Ga4BAs5 (R3m), +0.5% strain applied along the [11-20] axis
functional: MACE-MPA-0 (machine-learned potential)
lowest optical phonon at the zone centre (negative if imaginary): 43.91 cm⁻¹

Pd4ZnGaP (P4/mmm)
functional: r2SCAN-L
remark: doubtful
density of states within about 0.2 eV of the Fermi level: 0.559 states/eV per atom

Ca2InSbO6 (C2/m), under biaxial strain of +1.6% in the (100) plane
functional: r2SCAN
static dielectric constant: 41

ordered TiNbSe0.25S0.75 (I4mm)
functional: rVV10
bulk modulus: 73 GPa

TiZrSn2Sb2 (P4mm)
functional: PBEsol
theoretical band gap: 0.0 eV

InCdBiBr4Cl2 (C2)
functional: HSE06
theoretical band gap: 3.6 eV

BeHg3S2Se2 (Fmm2), -1% biaxial strain in the (001) plane
functional: TM
energy relative to the unstrained cell: 0.787 meV/atom
mean in-plane stress, positive in tension: -0.522 GPa

TiVMoRuN2 (C2)
functional: r2SCAN
volume: 11 Å³/atom